r2SCAN+U gives Cs₄FeNi₃O₈ [#8] (remark: the magnetic order is undecided) a net magnetic moment of 0.12 μB/atom.
r2SCAN meta-GGA predicts that ClEu₄HN₂ [#166] (remark: the magnetic order is undecided) has a net magnetic moment of 3.50 μB/atom.
HSE06 hybrid DFT predicts that AsLuO₃ [#161] has a net magnetic moment of 0.00 μB/atom.
r2SCAN meta-GGA gives Co₂CsO₈P₂ [#82] a net magnetic moment of 0.00 μB/atom.
HSE06 hybrid DFT predicts that LiPOF4 [C2/c] has a net magnetic moment of 0.00 μB/atom.
DFT (PBEsol) gives Ca3Zn5Ge [Ima2] a net magnetic moment of 0.00 μB/atom.
HSE06 hybrid DFT predicts that layered perovskite LaNaO₄Ti has a net magnetic moment of 0.00 μB/atom.
r2SCAN+rVV10 gives Rb2Ag2SiTe4 [P2/c] a net magnetic moment of 0.00 μB/atom.
r2SCAN+U predicts that Ba₂NiO₆Po [#12] has a net magnetic moment of 0.00 μB/atom.
r2SCAN+U predicts that potassium monoferrite (KFeO₂) [#33] has a net magnetic moment of 0.00 μB/atom.
r2SCAN meta-GGA gives B-type promethia (remark: 4f moments left out) a net magnetic moment of 0.00 μB/atom.
r2SCAN+U gives F₆MnNaRb₂ [#139] (remark: the magnetic order is undecided) a net magnetic moment of 0.40 μB/atom.
DFT (PBE) gives Cu2CdSiS4 [Pmn21] a net magnetic moment of 0.00 μB/atom.
HSE06 hybrid DFT gives rhombohedral gadolinium oxide fluoride a net magnetic moment of 0.00 μB/atom.
r2SCAN+D3 gives Br₃ClHg₅ [#8] a net magnetic moment of 0.00 μB/atom.
r2SCAN+rVV10 gives NaSbSr [#189] a net magnetic moment of 0.00 μB/atom.